First-principles data

Within r2SCAN+SOC, the Cs2PdTe2 (010) surface (space group No. 71) (thickness t = 16.4 Å) (remark: doubtful: it includes the strain energy of another functional's geometry) is found to have a surface energy of 0.34 J/m².